DFT results

## ScGaTe₂ (R3̄m)
r²SCAN+rVV10 results
states at Fermi level with spin-orbit coupling: 0.13 per eV per atom

## CaCuAu (C2/m)
r2SCAN meta-GGA results
states at Fermi level with spin-orbit coupling: 0.34 per eV per atom

## Sc₅HfAg₄ (P4/mmm)
r2SCAN meta-GGA results
states at Fermi level with spin-orbit coupling: 0.77 per eV per atom

## Ni₂RhI₆ (C2/m)
r²SCAN+U+rVV10 results
states at Fermi level with spin-orbit coupling: 0.18 per eV per atom